r2SCAN+rVV10 run on amorphous SnO2, reaction Sn-O + H2O → Sn-OH + H-O of one molecule with one Sn-O bond, at one 1.93 Å bond picked for a low transition state, with the attacked Sn bonded to 5 O, and the leaving O to 2 Sn at an angle of 128° to the bond, at the transition state (remark: a learned potential made the glass; the attacked bond doesn't fully break) finished: imaginary wavenumber with the rest of the glass held still = 238 cm-1, distance from the attacked Sn to the leaving O = 2.02 Å, distance from the attacked Sn to the molecule's O = 2.11 Å, distance from the molecule's O to the transferred H = 1.09 Å, distance from the leaving O to the transferred H = 1.35 Å
r2SCAN+rVV10 run on amorphous phase of TiO2, reaction Ti-O + H2S → Ti-SH + H-O of one molecule with one Ti-O bond, at one 2.08 Å bond picked for a low transition state and for a low product, with the attacked Ti bonded to 5 O, and the leaving O to 2 Ti at an angle of 143° to the bond, at the transition state (remark: a learned potential made the glass; other bonds change too; the attacked bond doesn't fully break) finished: imaginary wavenumber with the rest of the glass held still = 620 cm-1, distance from the attacked Ti to the leaving O = 2.27 Å, distance from the attacked Ti to the molecule's S = 3.10 Å, distance from the molecule's S to the transferred H = 1.52 Å, distance from the leaving O to the transferred H = 1.34 Å
r2SCAN+rVV10 run on amorphous LaAlO3, reaction Al-O + H2S → Al-SH + H-O of one molecule with one Al-O bond, at one 1.73 Å bond picked for a low transition state, with the attacked Al bonded to 4 O, and the leaving O to 2 Al and 1 La at angles of 114° and 138° to the bond, at the transition state (remark: a learned potential made the glass; other bonds change too; the attacked bond doesn't fully break) finished: imaginary wavenumber with the rest of the glass held still = 207 cm-1, distance from the attacked Al to the leaving O = 1.79 Å, distance from the attacked Al to the molecule's S = 2.77 Å, distance from the molecule's S to the transferred H = 1.35 Å, distance from the leaving O to the transferred H = 1.90 Å
r2SCAN+rVV10 run on organosilicate glass (SiCOH) with CH3/Si = 1/3 (Si30C10O55H30 model), reaction Si-CH3 + H2S → Si-SH + CH4 of one molecule with one Si-CH3 bond, one representative 1.83 Å Si–C bond, first shell of attacked Si: 3 O + 1 C, of leaving C: 3 H + 1 Si at 110°, 111° and 112° from the bond, values at the reaction saddle point (remark: the glass is a bond-switching model) finished: imaginary wavenumber with the rest of the glass held still = 662 cm-1, distance from the attacked Si to the leaving C = 2.16 Å, distance from the attacked Si to the molecule's S = 2.60 Å, distance from the molecule's S to the transferred H = 1.81 Å, distance from the leaving C to the transferred H = 1.27 Å